DFT results

Q: What does PBEsol give for a (110) slab of Cu3Ag7 (P4/mmm, No. 123) (8.1 Å slab)?
A: The E_vac − EF is 4.42 eV.